Ru(CH3C(CH)CHC(CH2)CH3) adsorbed on Ru(10-15) precovered with 13.3 O per nm², A = 1.35 nm² by rev-vdW-DF2 (remark: this method missed its lab check on clean surfaces; the layer rearranges into a higher form than its reference, and a lower one may exist; the search may have missed a lower arrangement of the layer; it binds differently on the clean surface) → change in adsorption energy from the clean surface (positive if weaker) 3.04 eV
MoO₂Cl₂ adsorbed on the Mo(321) surface precovered with 12.6 × 10^14 NH/cm², A = 1.11 nm² by optB88-vdW//rev-vdW-DF2 (remark: the same calculation in rev-vdW-DF2 missed its lab check on clean surfaces; a bond is so stretched that an adsorbate may be little more than its pieces; it may split as it lands; an adsorbed state may be short-lived) → change in adsorption energy from the clean surface (positive if weaker) 2.59 eV